Simulation summary

rhombohedral Ti<sub>6</sub>PNS<sub>13</sub> in R3 by HSE06+D3 → magnetization M 0.00 μB/atom
tetragonal Sc<sub>5</sub>SiN<sub>5</sub> in P4/mmm by DFT-r2SCAN → average volume per atom 11.6 Å³/atom
hexagonal ZnTa<sub>3</sub>Se<sub>6</sub> in P6<sub>3</sub>22 by DFT-r2SCAN → ΔE<sub>f</sub> -0.87 eV per atom
(111)-oriented monoclinic Ti<sub>3</sub>TaOs<sub>5</sub>Ge surface in P2<sub>1</sub>/m by DFT-r2SCAN → surface energy per unit area 2.85 J m⁻²
(01-12)-oriented rhombohedral BaPbHf<sub>2</sub>O<sub>6</sub> surface in R3 by DFT-r2SCAN → surface energy per unit area 1.10 J m⁻²
(101)-oriented monoclinic Hf<sub>4</sub>Ir<sub>2</sub>Pd<sub>2</sub>Sn<sub>2</sub>SbAs surface in Pm by DFT-r2SCAN → surface energy per unit area 1.38 J m⁻²
tetragonal Ti<sub>2</sub>SnO<sub>6</sub> in P4<sub>2</sub>/mnm by DD-r²SCANH with spin-orbit coupling → calculated band-gap energy 3.63 eV
rhombohedral cadmium dichloride (CdCl<sub>2</sub>) in R-3m, (0001) facet by r²SCAN+rVV10 → electron affinity (semilocal DFT) 4.13 eV, ionisation potential from a semi-local functional 8.24 eV
rhombohedral In<sub>3</sub>Se<sub>4</sub>S in R-3m by r²SCAN+rVV10 (remark: the magnetic order is undecided) → maximum magnetic moment on an individual atom 0.31 μ_B, J<sub>s</sub> 0.00 T, absolute value of the spin polarization at E<sub>F</sub> 0.00 %, min(E<sub>non</sub>-FM) − E<sub>FM</sub> -1 meV per magnetic atom
LaMg8 in I4/mmm by DFT-r2SCAN → calculated band-gap energy 0.00 eV
(010)-oriented orthorhombic Mn<sub>2</sub>Co<sub>3</sub>Si surface in Cmmm by DFT-r2SCAN → oxygen adsorption energy calculated with the r²SCAN functional -0.87 eV
(012)-oriented orthorhombic TaNi<sub>2</sub>Pt surface in Pmn2<sub>1</sub>, no spin by DFT-r2SCAN → surface energy per unit area 2.55 J m⁻²